Computed values

We ran PBEsol+D3 on Al4AsSb3 (I-42m) and found that its formation energy is -0.19 eV/atom. When Ag2AsS3 (Imm2) (-4.5% biaxial strain in the (100) plane) is calculated with r2SCAN meta-GGA, the mean in-plane stress, positive in tension is -3.603 GPa. We ran MS-B86bl on SrCuSi (P4/nmm) (on the lattice of SrIrSi) and found that its density of states within about 0.2 eV of the Fermi level is 0.432 states/eV per atom. We ran DFT (PBEsol) on Li3BrICl (Cc, #9) (+1.5% (100) biaxial strain, out-of-plane dimension fixed) (remark: without LO-TO splitting) and found that its highest zone-center phonon is 355 cm-1. When BaBiAsO6 (P312, #149) is calculated with r2SCAN meta-GGA, the lowest optical phonon at the zone centre (negative if imaginary) is 90.63 cm⁻¹, the mean electronic relative permittivity is 3.810, the long-wavelength refractive index (mean over directions) is 1.952 and the birefringence (extraordinary less ordinary index) is -0.279. We ran DFT (PBEsol) on L11 CuNi (R-3m, #166) and found that its calculated band gap is 0.00 eV. When Sr2AlVO6 (Fm-3m) is calculated with HSE06 hybrid DFT, the bulk modulus is 192 GPa. We ran rVV10 on CaClI (C2/m, #12) (pressure: 1.5 GPa) and found that its lowest optical phonon at the zone centre (negative if imaginary) is 40.71 cm⁻¹. When Ge5SSe2Te2 (R3m) is calculated with HSE06 hybrid DFT, the calculated band gap is 0.43 eV. When Sn4PbGeS2Te4 (Cm, #8) is calculated with DFT (PBEsol), the density is 6.507 g/cm³, the mean distance to the nearest neighbour is 2.856 Å, the lattice constant a is 22.02 Å, the lattice constant b is 4.292 Å, the lattice constant c is 7.636 Å and the β of the conventional cell is 109.9 °. When Fe3N2 (I4/mmm, #139) is calculated with SCAN (remark: not the ground state; doubtful: the cells may be in different spin or electronic states, so their differences needn't come from the stated change), the density of states within about 0.4 eV of the Fermi level is 0.869 states/eV per atom and the largest spin moment on one atom is 3.178 μB. When Cu3Y2AlO6 (C2/m) is calculated with MACE-MPA-0 (machine-learned potential), the highest zone-centre vibration of the computed cell is 665.2 cm⁻¹.